## AlCuNi (Cmcm), (001) face, no spin
RPBE results
WF: 4.57 eV

## Ni2As (P-62m), (10-11) surface, no spin
r²SCAN results
WF: 4.81 eV

## hexagonal Si2Y, (10-11) face
r²SCAN results
WF: 4.07 eV
experiment: Si2Y (phase not stated): work function = 3.2 eV (thermionic emission)

## CSnZr3 (Cmcm), (010) face
r²SCAN results
WF: 4.71 eV